| crystal | system | functional | remark | result |
|---|---|---|---|---|
| (2×1) phase of Cl-covered Si(001) | band of the Ge-Cl stretch of Cl bonded to Ge (one mode per cell) at the reacting site before the step SiCl2(g) + Cl* → SiCl3* (at a surface Ge atom next to Ge), 2.4 nm² surface cell | GGA-PBEsol | - | mean internuclear distance r of the bonds taking part in the stretch 2.162 Å |
| alpha-cristobalite SiO$_2$ (101) surface carrying 4.9 × 10¹⁴ single silanols/cm² | band of the O-H stretch of weakly hydrogen-bonded OH bonded to Si (one mode per cell) at the reacting site before the step O-H* + RuCp2 → O-Ru(C5H5)* + CpH, 1.6 nm² surface cell | GGA-PBEsol | - | mean internuclear distance r of the bonds taking part in the stretch 0.985 Å |
| clean β-Si$_3$N$_4$(0001) surface | band of the antisymmetric C-H stretch of CH3 bonded to N (mixed with the symmetric C-H stretch of CH3 bonded to C; the lower in wavenumber of 2 such; 2 modes per cell) at the reacting site after the step Hf(NEtMe)4 → Hf(NEtMe)3* + NEtMe*, 1.5 nm² surface cell | r2SCAN+rVV10 | the product may have lower forms | mean internuclear distance r of the bonds taking part in the stretch 1.099 Å; Cartesian force constant of the bonded pair projected onto the bond axis 27.9 eV/Å²; relative contribution of the named vibration to the band 74 % |
| hydroxylated m-HfO$_2$($\bar{1}$11) with 2.3 terminal and 2.3 bridging OH groups per nm² | band of the C-O stretch of CO bonded to Mo (the lower in wavenumber of 2 such; 2 modes per cell) at the reacting site after the step Mo(CO)6 → Mo(CO)5* + CO, 1.3 nm² surface cell | GGA-PBEsol | the product may have lower forms | mean internuclear distance r of the bonds taking part in the stretch 1.155 Å |
| (2×1)-reconstructed Ge(100) surface with each dimer atom capped by a single H | band of the C-H stretch of CH2 bonded to C and N (mixed with the symmetric C-H stretch of CH3 bonded to N; antisymmetric C-H stretch of CH2 bonded to C and N; the lower in wavenumber of 2 such; one mode per cell) at the reacting site after the step Ge-H* + Hf(NEtMe)4 → Ge-Hf(NEtMe)3* + HNEtMe, 1.3 nm² surface cell | GGA-PBEsol | the product may have lower forms | mean internuclear distance r of the bonds taking part in the stretch 1.113 Å |